DFT results

[r2SCAN+rVV10] trigonal Mg5O9H8 (P-3m1, No. 164): shear modulus G = 44 GPa, E = 108 GPa
[DFT-r2SCAN] orthorhombic NiMn2VP2 (Pmc21, No. 26): shear modulus G = 90 GPa, E = 215 GPa
[DFT-r2SCAN] hexagonal ordered Hf0.25Ti0.75 (P63/mmc, No. 194): shear modulus G = 53 GPa, E = 138 GPa
[DFT-r2SCAN] NaCl-type scandium monobismuthide: shear modulus G = 36.4 GPa, E = 92 GPa